Simulation summary

According to TM, the point defect Ga<sub>Pb</sub> (site 2 of 3) in orthorhombic Pb4 S1 Se3 (space group Imm2, no. 44) (1 in 16) has a calculated HOMO-LUMO gap of 0.000 eV.

According to DD-r2SCANH, the point defect P<sub>O</sub> (site 1 of 3) in monoclinic C1 Cs2 O3 (space group P2<sub>1</sub>/c, no. 14) (1 in 12) has a calculated HOMO-LUMO gap of 4.113 eV, a net magnetic moment of the simulation cell (spin only) of 1 Bohr magnetons and a largest single-site spin moment (m<sub>max</sub>) of 0.377 Bohr magnetons.